Computed values

Calculations on an As dangling bond (backed by two Ga and one As) with S in place of the As near the interface of Al2O3 on As-terminated GaAs(001) (in GaAs, 1.2 Å from the lower As-terminated GaAs(001)/Al2O3 interface (no. 2)) with r²SCAN (remark: one site in one model; shallow levels aren't counted) yield a stable charge with the Fermi level at the VBM of GaAs of 0.00 e and a stable charge with the Fermi level at the CBM of GaAs of -2 e.